[rev-vdW-DF2] SiI3CH3/MoSi2(110) (tetragonal phase, Mo/Si-terminated): adsorption-induced change in zero-point energy = 0 eV, net atoms-in-molecules (AIM) charge of the adsorbate = -0.58 e, work function shift on adsorption at 1 adsorbate per 1.25 nm² = -0.06 eV, largest harmonic frequency of the adsorbed species = 3028 cm⁻¹